Calculated properties

Calculations on the (100) face of Ti2GeSi3 (C2, No. 5) (6.3 Å film) with r2SCAN yield a WF of 4.25 eV.
Calculations on the (0001) face of V3S4 (P63/m, No. 176) (8.0 Å film) with vdW-DF yield a WF of 4.67 eV.
With PBEsol, we obtain for the (010) face of TaNbP2 (Cm, No. 8) (5.0 Å film) a WF of 4.64 eV.
Calculations on the (110) face of rock-salt HfC (Fm-3m, No. 225) (6.5 Å film) with PBE yield a WF of 3.27 eV. Measurements on HfC (Fm-3m) find a work function of 3.47 eV (298 K).
With PBEsol, we obtain for the (11-20) face of NbMoAs2 (P-6m2, No. 187) (7.9 Å film) a WF of 4.33 eV.
Calculations on the (100) face of Ta5VC6 (C2/m, No. 12) (6.6 Å film) with PBE yield a WF of 3.52 eV.
Calculations on the (0001) face of D019 Mg3Sn (10.3 Å film) with r2SCAN+SOC yield a WF of 3.67 eV.
With LDA, we obtain for the (11-20) surface of MoP (P-6m2) (6.5 Å film) a WF of 4.64 eV.
With PBE, we obtain for the (10-10) face of RhPt (R-3m, No. 166) (6.3 Å film) a WF of 5.14 eV.
Calculations on the (110) face of HgLi3 (Fm-3m, No. 225) (4.6 Å film) with PBE yield a WF of 3.08 eV.
With PBE, we obtain for the (001) surface of Zr2TiN3 (I4/mmm) (20.3 Å film) a WF of 2.21 eV.
With AM05, we obtain for a slab model of the (001) surface of InTe (about 9 Å thick, with Ga for the outermost In) (remark: doubtful) a WF of 4.45 eV.